* NiAl in Pm-3m, interstitial F: DFT (PBEsol) (remark: not checked against measurements) formation energy relative to that of F's most stable site (extreme Ni-rich limit, where a native defect costs no energy) 1.05 eV, formation energy relative to that of F's most stable site (extreme Al-rich limit, where a native defect costs no energy) 2.04 eV, formation energy relative to that of F's most stable site (chemical potentials midway between their two extremes) 1.54 eV
* a-InGaZnO4 (cooling rate 3 K/ps), Zn atom (bonded to 4 O; 2.99 Å from the defect) at interstitial H (charge -1; as H on metal; nearest metals Zn at 1.5 Å, Ga at 2.5 Å, Ga at 2.7 Å, In at 2.9 Å and Ga at 3.0 Å): r2SCAN meta-GGA (remark: not checked against measurements; a learned potential made the glass; usually not the lowest form at this charge; includes a lasting rearrangement of the glass; without the cell's charged background, about 0.2 eV higher per unit of positive charge; with the core hole its sign may differ) initial-state Zn 1s binding-energy shift (relative to its element's mean in the defect-free film) -0.01 eV, initial-state Zn 1s binding-energy shift (relative to the same atom without the defect) -0.26 eV